DFT results

[PBEsol+SOC] uranium manganese phosphide (UMn4P2) [P42/mnm], (100)-oriented surface, 3.5 Å slab (remark: doubtful): density of states within about 0.2 eV of the Fermi energy = 1.506 states/eV per atom, max. atomic spin moment m_s = 2.939 Bohr magnetons, highest atom-resolved orbital moment m_L in absolute value = 1.413 Bohr magnetons
[LDA] TaAu5 [P4/mmm], (110) surface, 6.2 Å film: density of states within about 0.2 eV of the Fermi energy = 0.573 states/eV per atom
[PBEsol] aluminum tin sulfide (AlSnS2) [I4/mcm], (100)-oriented surface, 11.7 Å slab (remark: doubtful): density of states within about 0.2 eV of the Fermi energy = 0.258 states/eV per atom
[HSE12s] intermetallic La5Ir2Zn5 [C2/m], (100)-oriented surface, 11.5 Å slab: density of states within about 0.2 eV of the Fermi energy = 0.741 states/eV per atom
[BLYP] titanium copper boride (TiCuB) [Cmcm], (001)-oriented surface, 7.5 Å slab: density of states within about 0.2 eV of the Fermi energy = 0.559 states/eV per atom
[HSE06] vanadium palladium carbide (V2Pd2C) [R-3m], (10-11)-oriented surface, 7.3 Å slab: density of states within about 0.2 eV of the Fermi energy = 0.554 states/eV per atom
[r2SCAN+rVV10] manganese cobalt selenide (MnCoSe2) [P-4m2], 2D sheet, number of layers: 4 (remark: doubtful: the run may have ended in a false, metastable or unconverged electronic or spin state): density of states within about 0.2 eV of the Fermi energy = 0.774 states/eV per atom, electron spin polarization in an energy window around E_F = 1.29 %, max. atomic spin moment m_s = 3.702 Bohr magnetons
[HSE06] Zr4NbC4 [I4/m], (001) surface, 9.3 Å film: density of states within about 0.2 eV of the Fermi energy = 0.341 states/eV per atom
[PBEsol] barium indium phosphide (BaInP) [Pnma], (100)-oriented surface, 11.4 Å slab: density of states within about 0.2 eV of the Fermi energy = 0.465 states/eV per atom
[r2SCAN+rVV10] intermetallic Ru4Ni [Immm], (010)-oriented surface, 3.7 Å slab: density of states within about 0.2 eV of the Fermi energy = 1.652 states/eV per atom
[mBEEF] strontium silver vanadium telluride (SrAgVTe3) [P21/m], (100)-oriented surface, 7.6 Å slab: density of states within about 0.2 eV of the Fermi energy = 0.402 states/eV per atom, electron spin polarization in an energy window around E_F = 95.57 %, max. atomic spin moment m_s = 2.340 Bohr magnetons
[HSE06] intermetallic Sc2Au3Ag [P4mm], (110)-oriented surface, 7.4 Å slab: density of states within about 0.2 eV of the Fermi energy = 0.521 states/eV per atom